When NiZn2Al in P63/mmc, no. 194 is calculated with OFR2, the density of states within about 0.2 eV of the Fermi energy is 0.251 states/eV per atom.